DFT results

| compound | space group | theory | result |
|---|---|---|---|
| SrAcFeO4 | I4mm | r²SCAN+rVV10 | DOS within ~0.4 eV of E$_F$ 0.142 states/eV per atom; spin polarization ratio near the Fermi energy -56.91 %; highest spin magnetic moment among all atomic sites 3.869 μB |
| AlBaGa | #156 | HSE06 | DOS within ~0.4 eV of E$_F$ 0.488 states/eV per atom |